Simulation summary

transition-state theory on rev-vdW-DF2//r2SCAN+rVV10 (no better than guessing on published processes) gives the initial uptake of tricarbonyl(trimethylenemethane)ruthenium after the inhibitor butanethiol (100 Pa; a layer with a one-molecule gap in each cell wherever it stays) on clean TiN(100) vs. a-SiO2 with 4.1 OH/nm² (10 Pa precursor partial pressure) (remark: this method missed its lab check on sticking probabilities; first steps on ideal surfaces, not a film's selectivity; one patch of a glass that a learned potential made; the limits are for a further step that takes 1 s or no time; the reference surface relaxed to a lower form; the slab has a lower form; this approach missed its lab check on selectivity; uptake on TiN(100) is rough) a lower limit of log10 of the uptake rate on TiN(100) over that on SiO2 (250 °C) of -22.7, a lower limit of log10 of the uptake rate on TiN(100) over that on SiO2 (350 °C) of -19.1, a upper limit of log10 of the uptake rate on TiN(100) over that on SiO2 (250 °C) of -20.3 and a upper limit of log10 of the uptake rate on TiN(100) over that on SiO2 (350 °C) of -15.1.